O2 Sc1 Y1 (space group R3̄m), at the lattice parameters of LaYO₂
functional: PBEsol+U
calculated energy band gap: 0.00 eV

Cu4 Mg2 Pt1 Rh1 (space group I4/mmm)
functional: vdW-DF-cx
calculated energy band gap: 0.00 eV

MgZnS2 (space group Pna21), +1% biaxial strain in the (001) plane, other dimensions held
functional: HISS
calculated energy band gap: 4.45 eV

ordered Hf₀.₂₅Zr₀.₅Ti₀.₂₅O₂ (space group P4̄2m)
functional: evGW@r²SCAN
calculated energy band gap: 6.19 eV

TlAlS2 (space group I-4m2), on the lattice of KAlS2
functional: HSE06 hybrid DFT
calculated energy band gap: 2.25 eV

Cd3S2Se (space group P63mc)
functional: HSE06 hybrid DFT
calculated energy band gap: 1.76 eV

B2 Ga2 O7 Sr1 (space group R32)
functional: HSE06 hybrid DFT
calculated energy band gap: 5.72 eV

C3 F1 La1 Li1 O9 Y1 (space group P3m1)
functional: TASK
calculated energy band gap: 5.22 eV

Al5 Cu1 (space group Pmmm)
functional: HSE06 hybrid DFT
calculated energy band gap: 0.00 eV

H6 Ru1 Sr2 (space group Fm3̄m)
functional: GW (G₀W₀@PBE)
calculated energy band gap: 3.56 eV

N6 Nb1 Ti2 Zr3 (space group P3m1)
functional: HSE06 hybrid DFT
calculated energy band gap: 0.00 eV

Ge6SSeTe4 (space group P3m1)
functional: LC-ωPBE
calculated energy band gap: 3.77 eV